Calculated properties

hexagonal La₂IrSi₃ (No. 191), dilute P impurity | r²SCAN | phosphorus heat of solution: -1.72 eV | P dissolution enthalpy under solute-saturated conditions: 1.06 eV | volume change per P solute atom: -3.1 Å^3 | heat of solution at saturation minus that from the element: 2.78 eV
orthorhombic Ta₄SiC₂ (No. 63), dilute P impurity | r²SCAN | phosphorus heat of solution: -0.58 eV | P dissolution enthalpy under solute-saturated conditions: 0.54 eV | volume change per P solute atom: -1.5 Å^3
rhombohedral Zr₃N (No. 167), dilute P impurity | r²SCAN | phosphorus heat of solution: -2.43 eV | P dissolution enthalpy under solute-saturated conditions: 1.34 eV | volume change per P solute atom: 15.0 Å^3
trigonal Sc₂Hf₃N₄ (No. 164), dilute P impurity | r²SCAN | phosphorus heat of solution: -0.93 eV | P dissolution enthalpy under solute-saturated conditions: 2.21 eV | volume change per P solute atom: 11.9 Å^3
FeSi (Pm-3m), dilute P solute | r²SCAN | phosphorus heat of solution: 0.91 eV | P dissolution enthalpy under solute-saturated conditions: 1.65 eV | volume change per P solute atom: 1.2 Å^3
orthorhombic Ta₃AlC (No. 63), dilute P impurity | r²SCAN | phosphorus heat of solution: -1.53 eV | P dissolution enthalpy under solute-saturated conditions: 0.44 eV | volume change per P solute atom: -4.5 Å^3
YSi2 (P6/mmm), dilute P solute | r²SCAN | phosphorus heat of solution: -0.35 eV | P dissolution enthalpy under solute-saturated conditions: 1.46 eV | volume change per P solute atom: 4.4 Å^3
tetragonal Zr₅BN₄ (No. 87), dilute P impurity | r²SCAN | phosphorus heat of solution: -0.83 eV | P dissolution enthalpy under solute-saturated conditions: 2.34 eV | volume change per P solute atom: 12.5 Å^3
B20 cobalt monosilicide (No. 198), dilute P impurity | r²SCAN | phosphorus heat of solution: -0.42 eV | P dissolution enthalpy under solute-saturated conditions: 0.69 eV | volume change per P solute atom: -0.5 Å^3 | heat of solution at saturation minus that from the element: 1.11 eV
cubic Hf₄BN₃ (No. 221), dilute P impurity | r²SCAN | phosphorus heat of solution: -0.61 eV | P dissolution enthalpy under solute-saturated conditions: 2.18 eV | volume change per P solute atom: 12.5 Å^3
orthorhombic HfTa₅Mo₆ (No. 71), dilute P impurity | r²SCAN | phosphorus heat of solution: -1.05 eV | P dissolution enthalpy under solute-saturated conditions: 2.49 eV | volume change per P solute atom: -2.4 Å^3
Ti3GaC2 (P63/mmc), dilute P solute | r²SCAN | phosphorus heat of solution: -1.81 eV | P dissolution enthalpy under solute-saturated conditions: 0.25 eV | volume change per P solute atom: -4.5 Å^3